At the HSE level, intermetallic TiRh2Pd (P4/mmm, no. 123) shows a density of electronic states g(E) within roughly 0.4 eV on either side of the Fermi level of 0.588 states/eV per atom.

At the vdW-DF3-opt1 level, a neutral Ru-site vacancy (site 1 of 3) in intermetallic La2Ru3CoGa4 (P-4m2, no. 115) (30-atom cell) shows a density of electronic states g(E) within roughly 0.4 eV on either side of the Fermi level of 0.750 states/eV per atom.